PBE+rVV10L predicts that ordered Zr0.5Ti0.5Si2(010) surface [Pmmn] (5.4-Å-thick slab) (remark: doubtful: it includes the strain energy of another functional's geometry) has a surface energy per unit area of 1.86 J/m².

LAK gives Al4GeO8(001) surface [C2/m] (7.6-Å-thick slab) (remark: doubtful: it includes the strain energy of another functional's geometry) a surface energy per unit area of 1.54 J/m².

PBEsol predicts that ordered In0.5Ga0.25Al0.25As(010) surface [Cm] (10.4-Å-thick slab) has a surface energy per unit area of 0.62 J/m².

PET-OMAD-S (machine-learned potential) predicts that Li2Ag5(100) surface [C2/m] (9.7-Å-thick slab) has a surface energy per unit area of 0.98 J/m².

PW91 gives arsenopyrite iron arsenide sulfide(001) surface (7.8-Å-thick slab) (remark: doubtful: it includes the strain energy of another functional's geometry) a surface energy per unit area of 1.32 J/m².

PET-OMAD-S (machine-learned potential) predicts that marcasite-type osmium diphosphide(010) surface (11.8-Å-thick slab) has a surface energy per unit area of 2.04 J/m².

r2SCAN predicts that ReSTe(001) surface [F-43m] (15.3-Å-thick slab) (remark: doubtful: it includes the strain energy of another functional's geometry) has a surface energy per unit area of 0.59 J/m².

PBEsol predicts that LuCuNI(11-20) surface [P3m1] (5.6-Å-thick slab) has a surface energy per unit area of 0.78 J/m².

MACE-MPA-0+D3(BJ) (machine-learned potential) predicts that chalcopyrite copper indium disulfide(110) surface [I-42d] (5.9-Å-thick slab) has a surface energy per unit area of 0.68 J/m².

LDA gives Zr6CN5(100) surface [C2/m] (9.7-Å-thick slab) a surface energy per unit area of 2.93 J/m².

EAM (force field) gives the (001) surface of WMo2 [I4/mmm] (9.4 Å film) a surface energy per unit area of 2.36 J/m².

In experiments on Mo (Im-3m), the mean surface energy is 1.96 J/m² (at melting point). PBEsol gives the (001) surface of Mo (molybdenum) (6.3-Å-thick slab) a surface energy per unit area of 3.57 J/m².

PBEsol gives HfTiC(11-20) surface [R3m] (7.9-Å-thick slab) a surface energy per unit area of 3.02 J/m².

As measured, WC (P-6m2) has a mean surface energy of 2.8 J/m². PBEsol predicts that the (001) surface of WC [Cmcm] (8.9 Å film) has a surface energy per unit area of 3.57 J/m².

PBE predicts that the (010) surface of GeSiO4 [P21/c] (8.7 Å film) has a surface energy per unit area of 0.81 J/m².

PBEsol predicts that ordered RuGe0.5Si0.5(100) surface [P21] (9.5-Å-thick slab) has a surface energy per unit area of 2.06 J/m².

PET-OMAD-S (machine-learned potential) predicts that the (100) surface of TiSe (titanium(II) selenide) [Pnma] (9.6-Å-thick slab) (remark: doubtful: the cells may differ in a second way, such as a distortion that only some of them made, so their differences needn't come from the stated change) has a surface energy per unit area of 1.46 J/m².

PBEsol gives the (001) surface of CoNiAl2 [P21] (9.1 Å film) a surface energy per unit area of 2.73 J/m².

PBE predicts that CaHfNP(11-20) surface [R3m] (3.5-Å-thick slab) has a surface energy per unit area of 0.73 J/m².

revPBE gives VSi(010) surface [Amm2] (10.5-Å-thick slab) (remark: doubtful: it includes the strain energy of another functional's geometry) a surface energy per unit area of 1.97 J/m².

PBE+D2 predicts that MoGeSi(110) surface [I4mm] (4.6-Å-thick slab) (remark: doubtful: it includes the strain energy of another functional's geometry) has a surface energy per unit area of 2.41 J/m².

As measured, ZrO2 (tetragonal, P42/nmc) has a mean surface energy of 0.9 J/m² (nanostructure, surface enthalpy, nanocrystalline samples, area from XRD crystallite size, oxide melt solution calorimetry). PBE gives the (100) surface of ZrO2 [P42/nmc] (3.6 Å film) (remark: doubtful: it includes the strain energy of another functional's geometry) a surface energy per unit area of 0.85 J/m².

LDA predicts that the (110) surface of AlSb [F-43m] (13.2 Å film) has a surface energy per unit area of 0.72 J/m².

PBE+D3(BJ) predicts that the (100) surface of argutite (germanium oxide) (4.5-Å-thick slab) (remark: doubtful: it includes the strain energy of another functional's geometry) has a surface energy per unit area of 1.08 J/m².

PBEsol+D3 predicts that ordered Ga0.8Al0.2Sb(11-20) surface [R3m] (6.6-Å-thick slab) (remark: doubtful: it includes the strain energy of another functional's geometry) has a surface energy per unit area of 0.75 J/m².

PBEsol predicts that ordered Sc0.25In0.5Al0.25N(010) surface [Cm] (6.8-Å-thick slab) has a surface energy per unit area of 1.54 J/m².

r2SCAN gives rocksalt tin monotelluride(110) surface [Fm-3m] (4.5-Å-thick slab) a surface energy per unit area of 0.17 J/m².

PBEsol predicts that the (100) surface of marcasite-type RuTe2 [Pnnm] (8.0 Å film) (remark: doubtful: it includes the strain energy of another functional's geometry) has a surface energy per unit area of 1.57 J/m².

PBEsol gives Ti2IrNiSi2(100) surface [Pmn21] (3.7-Å-thick slab) a surface energy per unit area of 2.56 J/m².

LDA predicts that zincblende cadmium(II) sulfide(110) surface [F-43m] (18.8-Å-thick slab) (remark: doubtful: it includes the strain energy of another functional's geometry) has a surface energy per unit area of 0.51 J/m².

PBE predicts that Pb3Sn2S5(010) surface [C2/m] (8.4-Å-thick slab) has a surface energy per unit area of 0.19 J/m².

PET-OMat-S (machine-learned potential) gives rutile vanadium(IV) oxide(100) surface (13.6-Å-thick slab) a surface energy per unit area of 1.02 J/m².